According to r²SCAN, Sc4ZrN2 [P63/mmc, #194] has a mean atomic volume of 16.9 Å³/atom. According to r²SCAN+rVV10, hexagonal HgO [P3121, #152] has a magnetic moment of 0.00 μB/atom.